Calculated properties

HSE06 on r2SCAN geometries gives an H atom (of a hydroxyl; nearest O at 0.967 and 2.06 Å; its O has Ga at 1.87 Å (which has 4 O), Ga at 1.98 Å (5 O)) at interstitial H (charge +1; as a hydroxyl; nearest metals Ga at 2.4 Å, Ga at 2.4 Å, Ga at 2.8 Å, Ga at 3.0 Å and Ga at 3.3 Å) in non-crystalline Ga₂O₃ (remark: such values missed their lab check, which had only other elements; a learned potential made the glass) a C_Q (e²qQ/h) of ²H of 0.292 MHz and a quadrupole asymmetry parameter η of 0.08.

r2SCAN gives an H atom (of a hydroxyl; nearest O at 0.973 and 2.18 Å; its O has Ga at 1.96 Å (which has 4 O), In at 2.17 Å (6 O)) at interstitial H (charge -1; as a hydroxyl; nearest metals Ga at 2.5 Å, In at 2.6 Å, Zn at 2.6 Å, Zn at 3.0 Å and In at 3.1 Å) in a-In–Ga–Zn–O with cation ratio In:Ga:Zn = 3:2:1 (remark: such values missed their lab check, which had only other elements; a learned potential made the glass; it may ionize in a larger cell; metals trap two of the electrons, and in HSE06 such forms are almost never as stable as charge +1; includes a lasting rearrangement of the glass) a C_Q (e²qQ/h) of ²H of 0.279 MHz and a quadrupole asymmetry parameter η of 0.05.

r2SCAN predicts that an H atom (of a hydroxyl; nearest O at 0.974 and 2.00 Å; its O has Ga at 1.94 Å (which has 3 O), Ga at 1.99 Å (5 O)) at interstitial H (charge -1; as a hydroxyl; nearest metals Ga at 2.3 Å, Ga at 2.5 Å, Ga at 2.5 Å, Zn at 3.0 Å and Zn at 3.5 Å) in amorphous Ga-Zn-O with Ga:Zn = 1:2 (remark: such values missed their lab check, which had only other elements; a learned potential made the glass; metals trap two of the electrons, and in HSE06 such forms are almost never as stable as charge +1) has a C_Q (e²qQ/h) of ²H of 0.265 MHz and a quadrupole asymmetry parameter η of 0.11.

LAK on r2SCAN geometries gives an H atom (of a hydroxyl; nearest O at 0.989 and 1.79 Å; its O has Ga at 1.86 Å (which has 4 O), In at 2.32 Å (4 O)) at interstitial H (charge -1; as a hydroxyl; nearest metals Ga at 2.4 Å, In at 2.6 Å, Ga at 2.7 Å, Ga at 2.9 Å and Ga at 2.9 Å) in amorphous In-Ga-O with In:Ga = 1:5 (remark: such values missed their lab check, which had only other elements; a learned potential made the glass; metals trap two of the electrons, and in HSE06 such forms are almost never as stable as charge +1) a C_Q (e²qQ/h) of ²H of 0.219 MHz and a quadrupole asymmetry parameter η of 0.13.

HSE06 on r2SCAN geometries gives an H atom (neighbours Zn at 1.73 Å (which has 3 O), In at 1.92 Å (5 O); nearest O at 2.78 and 2.79 Å) at interstitial H (charge -1; as H on metal; nearest metals Zn at 1.7 Å, In at 1.9 Å, Zn at 2.9 Å, Zn at 3.3 Å and Zn at 3.4 Å) in amorphous In-Zn-O with In:Zn = 1:1 (remark: such values missed their lab check, which had only other elements; a learned potential made the glass; usually not the lowest form at this charge; includes a lasting rearrangement of the glass) a C_Q (e²qQ/h) of ²H of 0.058 MHz and a quadrupole asymmetry parameter η of 0.25.

r2SCAN gives an H atom (neighbours Ga at 1.67 Å (which has 3 O), Ga at 1.89 Å (4 O); nearest O at 2.52 and 2.54 Å) at an O vacancy holding one H (charge +1; as H on metal; the missing O was bonded to 3 Ga; nearest metals Ga at 1.7 Å, Ga at 2.0 Å, Ga at 2.3 Å, Ga at 3.3 Å and In at 3.5 Å) in amorphous In-Ga-O with In:Ga = 1:1 (remark: such values missed their lab check, which had only other elements; a learned potential made the glass) a C_Q (e²qQ/h) of ²H of 0.072 MHz and a quadrupole asymmetry parameter η of 0.08.

r2SCAN gives an H atom (neighbours Ga at 1.61 Å (which has 3 O), In at 2.00 Å (5 O); nearest O at 2.59 and 2.68 Å) at an O vacancy holding one H (charge +1; as H on metal; the missing O was bonded to 1 In and 2 Ga; nearest metals Ga at 1.9 Å, In at 2.1 Å, Ga at 2.4 Å, Zn at 2.8 Å and In at 3.6 Å) in a-In–Ga–Zn–O with cation ratio In:Ga:Zn = 1:2:1 (remark: such values missed their lab check, which had only other elements; a learned potential made the glass) a C_Q (e²qQ/h) of ²H of 0.075 MHz and a quadrupole asymmetry parameter η of 0.32.

HSE06 on r2SCAN geometries gives an H atom (neighbours Zn at 1.59 Å (which has 4 O), Ga at 1.74 Å (4 O); nearest O at 2.36 and 2.46 Å) at interstitial H (charge -1; as H on metal; nearest metals Zn at 1.6 Å, Ga at 1.7 Å, Zn at 3.0 Å, Ga at 3.2 Å and In at 3.3 Å) in a-InGaZnO₄ (cooling rate 3 K/ps) (remark: such values missed their lab check, which had only other elements; a learned potential made the glass; usually not the lowest form at this charge) a C_Q (e²qQ/h) of ²H of 0.091 MHz and a quadrupole asymmetry parameter η of 0.16.

LAK on r2SCAN geometries gives an H atom (of a hydroxyl; nearest O at 0.985 and 1.78 Å; its O has In at 2.22 Å (which has 6 O), In at 2.25 Å (6 O), In at 2.27 Å (6 O)) at interstitial H (charge +1; as a hydroxyl; nearest metals In at 2.4 Å, In at 2.7 Å, In at 2.8 Å, In at 2.9 Å and In at 3.7 Å) in non-crystalline In₂O₃ (remark: such values missed their lab check, which had only other elements; a learned potential made the glass) a C_Q (e²qQ/h) of ²H of 0.235 MHz and a quadrupole asymmetry parameter η of 0.01.

r2SCAN gives an H atom (neighbours Zn at 1.80 Å (which has 3 O), Zn at 1.81 Å (3 O), Zn at 1.89 Å (3 O); nearest O at 2.76 and 2.81 Å) at an O vacancy holding two H (charge +2; as one H on metal and a hydroxyl; the missing O was bonded to 4 Zn; nearest metals Zn at 1.7 Å, Zn at 2.0 Å, Zn at 2.2 Å, Zn at 2.6 Å and In at 3.1 Å) in amorphous In-Zn oxide (In:Zn = 1:5) (remark: such values missed their lab check, which had only other elements; a learned potential made the glass; includes a lasting rearrangement of the glass) a C_Q (e²qQ/h) of ²H of -0.031 MHz and a quadrupole asymmetry parameter η of 0.31.

LAK on r2SCAN geometries predicts that an H atom (neighbours Ga at 1.62 Å (which has 3 O), Zn at 1.72 Å (3 O); nearest O at 2.64 and 2.65 Å) at an O vacancy holding two H (charge +2; as one H on metal and a hydroxyl; the missing O was bonded to 1 Ga and 3 Zn; nearest metals Ga at 1.6 Å, Zn at 2.1 Å, Zn at 2.1 Å, Zn at 2.6 Å and In at 3.4 Å) in a-In–Ga–Zn–O with cation ratio In:Ga:Zn = 1:3:6 (remark: such values missed their lab check, which had only other elements; a learned potential made the glass) has a C_Q (e²qQ/h) of ²H of 0.073 MHz and a quadrupole asymmetry parameter η of 0.37.

r2SCAN gives an H atom (neighbours In at 1.96 Å (which has 5 O), In at 2.25 Å (5 O), In at 2.37 Å (5 O); nearest O at 2.64 and 2.67 Å) at an O vacancy holding two H (charge +2; as one H on metal and a hydroxyl; the missing O was bonded to 4 In; nearest metals In at 2.1 Å, In at 2.3 Å, In at 2.3 Å, In at 2.6 Å and Ga at 3.5 Å) in a-In–Ga–Zn–O with cation ratio In:Ga:Zn = 3:1:2 (remark: such values missed their lab check, which had only other elements; a learned potential made the glass) a C_Q (e²qQ/h) of ²H of 0.028 MHz and a quadrupole asymmetry parameter η of 0.25.